DFT results

- MgRh$_2$Ga(110) surface (P4/mmm): DFT-r2SCAN γ$_{surf}$ 1.8 J/m²
- chromium dinitride(10$\bar{1}$0) surface (P6$_3$/mmc), spin polarization neglected: DFT-r2SCAN γ$_{surf}$ 3.1 J/m²
- RbHf$_3$N$_4$(0001) surface (R3m): DFT-PBEsol γ$_{surf}$ 0.3 J/m²
- HgIn$_{14}$Ge$_6$S$_{28}$(011) surface (P$\bar{1}$): DFT-r2SCAN (remark: perhaps lowered by a distortion) γ$_{surf}$ 0.3 J/m²
- BaIn$_2$O$_4$(010) surface (P2$_1$/c): DFT-r2SCAN γ$_{surf}$ 1.1 J/m²
- As$_4$Se$_3$S$_3$(100) surface (Cm): r2SCAN+rVV10 γ$_{surf}$ 0.2 J/m²
- BaLaCuThS5 (Fmmm), (011) surface: DFT-r2SCAN γ$_{surf}$ 0.7 J/m²
- MnSn2O5 (P-1), (01-2) surface: DFT-r2SCAN γ$_{surf}$ 1.0 J/m²